First-principles data

## dissociation of adsorbed CH3NCH to adsorbed CH3N and CH on Si-terminated TiSi(210) (lattice constants b < c < a)
rev-vdW-DF2 results
remark: this method missed its lab check
energy barrier for the surface reaction from the adsorbed initial state: 0.83 eV

## CNH(ads) → CN(ads) + H(ads) on Si-terminated TaSi2(10-12)
r²SCAN+rVV10//rev-vdW-DF2 results
remark: the same calculation in rev-vdW-DF2 missed its lab check; the surface itself rearranges; the barrier may be far too high, as the path may not begin at the reactant's lowest pose
energy barrier for the surface reaction from the adsorbed initial state: 1.40 eV

## CCHOH* → CCHO* + H* on Ru(0001)
rev-vdW-DF2 results
remark: this method missed its lab check
energy barrier for the surface reaction from the adsorbed initial state: 0.72 eV

## splitting of Al(CH3)3* into Al(CH3)2* + CH3* on the mixed aluminum/cobalt-terminated CoAl(110) surface
rev-vdW-DF2 results
remark: this method missed its lab check; it probably has a faster way to split; DFT didn't follow the whole path
energy barrier for the surface reaction from the adsorbed initial state: 0.06 eV
apparent activation energy relative to the gas-phase reactant: -1.27 eV

## dissociation of adsorbed Hf(NH3)Br4 into adsorbed Hf(NH3)Br3 and Br on the Hf/N-terminated HfN(100) surface
optB88-vdW//rev-vdW-DF2 results
remark: the same calculation in rev-vdW-DF2 missed its lab check; the program warned about an electronic state
energy barrier for the surface reaction from the adsorbed initial state: 0.71 eV

## surface reaction HCN* → CH* + N* on the Si-terminated IrSi(011) surface (axes b < a < c)
r²SCAN+rVV10//rev-vdW-DF2 results
remark: the same calculation in rev-vdW-DF2 missed its lab check; a much lower path may exist
energy barrier for the surface reaction from the adsorbed initial state: 2.47 eV
apparent activation energy relative to the gas-phase reactant: 0.90 eV

## CO* → C* + O* on Al/Ni-terminated NiAl(110)
rev-vdW-DF2 results
remark: this method missed its lab check
energy barrier for the surface reaction from the adsorbed initial state: 1.56 eV
apparent activation energy relative to the gas-phase reactant: 0.28 eV

## dissociation of adsorbed TiF3 into adsorbed TiF2 and F on the N/Ti-terminated TiN(100) surface
r²SCAN+rVV10//rev-vdW-DF2 results
remark: the same calculation in rev-vdW-DF2 missed its lab check
energy barrier for the surface reaction from the adsorbed initial state: 1.35 eV

## MoOCl4* → MoCl4* + O* on Mo(110) precovered with 10.7 NH/nm², 1.12 nm² of surface per periodic cell
r²SCAN+rVV10//rev-vdW-DF2 results
remark: the same calculation in rev-vdW-DF2 missed its lab check on clean surfaces' barriers; the layer rearranges into a higher form than its reference, and a lower one may exist
energy barrier for the surface reaction from the adsorbed initial state: 0.58 eV
apparent activation energy relative to the gas-phase reactant: -3.46 eV
transition-state destabilisation relative to the clean surface, both energies referenced to the gas (positive = less stable): 3.15 eV

## reaction Rh(cod)(Cp)* → Rh(cyclo[CCHCHCHCH])(cod)* + H* on Rh(111) precovered with 5.7 NH per nm², 1.57 nm² cell, cod: 1,5-cyclooctadiene
optB88-vdW//rev-vdW-DF2 results
remark: the same calculation in rev-vdW-DF2 missed its lab check on clean surfaces' barriers
energy barrier for the surface reaction from the adsorbed initial state: 0.96 eV

## the reaction SiHN(CH3)2* → N(CH3)2* + SiH* on Ni-terminated δ-Ni2Si(100) (axes b < a < c)
rev-vdW-DF2 results
remark: this method missed its lab check
energy barrier for the surface reaction from the adsorbed initial state: 1.09 eV

## the reaction Me-amd* → CH3NC(CH3)NCH2* + H* on Al-terminated RuAl(100), Me-amd: N,N'-dimethylacetamidinate
optB88-vdW//rev-vdW-DF2 results
remark: the same calculation in rev-vdW-DF2 missed its lab check
energy barrier for the surface reaction from the adsorbed initial state: 1.67 eV

## Al(N(CH3)2)I2(ad) → Al(N(CH3)2)I(ad) + I(ad) (γ-TiAl(110) slab, Al termination)
RPBE//rev-vdW-DF2 results
energy barrier for the surface reaction from the adsorbed initial state: 0.03 eV
apparent activation energy relative to the gas-phase reactant: -1.31 eV

## the reaction CH2CH* → CH2* + CH* on Si-terminated Mo3Si(110)
optB88-vdW//rev-vdW-DF2 results
remark: the same calculation in rev-vdW-DF2 missed its lab check
energy barrier for the surface reaction from the adsorbed initial state: 1.24 eV

## dissociation of adsorbed CH2NH into adsorbed CH2N and H on the Al/Ir-terminated IrAl(110) surface
optB88-vdW//rev-vdW-DF2 results
remark: the same calculation in rev-vdW-DF2 missed its lab check
energy barrier for the surface reaction from the adsorbed initial state: 1.18 eV
apparent activation energy relative to the gas-phase reactant: -0.41 eV

## reaction MeCpH* → (MeCp)* + H* on Si-terminated PtSi(011) (axes b < a < c), MeCpH: 1-methylcyclopentadiene
RPBE//rev-vdW-DF2 results
energy barrier for the surface reaction from the adsorbed initial state: 1.07 eV
apparent activation energy relative to the gas-phase reactant: 0.06 eV

## CH3CH2OH* → CH3CHOH* + H* on Ni(111)
optB88-vdW//rev-vdW-DF2 results
remark: the same calculation in rev-vdW-DF2 missed its lab check
energy barrier for the surface reaction from the adsorbed initial state: 0.87 eV
apparent activation energy relative to the gas-phase reactant: 0.14 eV

## reaction Al(CH3CH(CH2)CH3)2* → Al(CH3CH(CH2)CH3)* + CH3CH(CH2)CH3* on Al-terminated Al3Ta(110)
RPBE//rev-vdW-DF2 results
remark: only an estimate, as no saddle converged; the top lies below the separated reactants or products
energy barrier for the surface reaction from the adsorbed initial state: -0.08 eV

## reaction Ir(EtCp)(cod)* → Ir(cod)* + (EtCp)* on Ir(111) precovered with 0.6 (EtCp) per nm², 1.61 nm² cell, cod: 1,5-cyclooctadiene
r²SCAN+rVV10//rev-vdW-DF2 results
remark: the same calculation in rev-vdW-DF2 missed its lab check on clean surfaces' barriers; a lower path, on which other bonds change too, may exist; the saddle is mainly another motion than the bond's breaking
energy barrier for the surface reaction from the adsorbed initial state: 1.21 eV

## SiFI3(ads) → SiI3(ads) + F(ads) on Si-terminated C54-phase TiSi2(111)
RPBE//rev-vdW-DF2 results
remark: the path may rise further; only an estimate, as no saddle converged; further bonds break past the saddle; the reactant is unbound in this method, so this means little
energy barrier for the surface reaction from the adsorbed initial state: 0.36 eV

## *Mo(NH3)Cl3 → *Mo(HCl)(NH2)Cl2 on β-Mo2N(001) (Mo/N termination)
RPBE//rev-vdW-DF2 results
remark: the surface itself rearranges; the barrier may be far too high, as the path may not begin at the reactant's lowest pose; only an estimate, as no saddle converged
energy barrier for the surface reaction from the adsorbed initial state: 1.59 eV

## WO2I2* → WO2I* + I* on W(110)
rev-vdW-DF2 results
remark: this method missed its lab check
energy barrier for the surface reaction from the adsorbed initial state: 0.18 eV
apparent activation energy relative to the gas-phase reactant: -5.24 eV

## SiH2F(ads) → SiHF(ads) + H(ads) on Si-terminated CoSi2(111)
RPBE//rev-vdW-DF2 results
energy barrier for the surface reaction from the adsorbed initial state: 0.18 eV

## the reaction Ru(cyclo[C(CHCH3)CHCHCHCH])* → Ru* + cyclo[C(CHCH3)CHCHCHCH]* on Ru/Si-terminated CsCl-type RuSi(110)
optB88-vdW//rev-vdW-DF2 results
remark: the same calculation in rev-vdW-DF2 missed its lab check
energy barrier for the surface reaction from the adsorbed initial state: 1.94 eV

## SiFCH3(ads) → CH3(ads) + SiF(ads) on NiSi2(111) with Si termination
RPBE//rev-vdW-DF2 results
energy barrier for the surface reaction from the adsorbed initial state: 1.32 eV

## the reaction CH3NH2* → CH2NH2* + H* on N-terminated ε-TaN(10-11)
r²SCAN+rVV10//rev-vdW-DF2 results
remark: the same calculation in rev-vdW-DF2 missed its lab check
energy barrier for the surface reaction from the adsorbed initial state: 0.97 eV
apparent activation energy relative to the gas-phase reactant: -1.07 eV

## the reaction CH3* → CH2* + H* on Co(0001)
optB88-vdW//rev-vdW-DF2 results
remark: the same calculation in rev-vdW-DF2 missed its lab check
energy barrier for the surface reaction from the adsorbed initial state: 0.70 eV

## formation of one Zn adatom and one surface-bound acac ligand from Zn(acac) adsorbed on Cu(111), acac: acetylacetonate
optB88-vdW//rev-vdW-DF2 results
remark: the same calculation in rev-vdW-DF2 missed its lab check
energy barrier for the surface reaction from the adsorbed initial state: 0.82 eV

## H loss from C2H2* to give CHC* and H* on the Si-terminated (10-11) facet of hexagonal-phase MoSi2
rev-vdW-DF2 results
remark: this method missed its lab check
energy barrier for the surface reaction from the adsorbed initial state: 1.43 eV
apparent activation energy relative to the gas-phase reactant: -1.31 eV

## SiH2SiH2* → 2 SiH2* on Si-terminated Mo5Si3(110)
RPBE//rev-vdW-DF2 results
remark: the saddle has no imaginary mode on a rigid slab
energy barrier for the surface reaction from the adsorbed initial state: 0.36 eV

## SiFN(CH3)2(ads) → N(CH3)2(ads) + SiF(ads) on RhSi(011) with Si termination, MnP structure type, axes b < a < c
RPBE//rev-vdW-DF2 results
energy barrier for the surface reaction from the adsorbed initial state: 0.46 eV

## dissociation of adsorbed CNH into adsorbed CN and H on the Al/Sc-terminated Al3Sc(111) surface
optB88-vdW//rev-vdW-DF2 results
remark: the same calculation in rev-vdW-DF2 missed its lab check
energy barrier for the surface reaction from the adsorbed initial state: 1.01 eV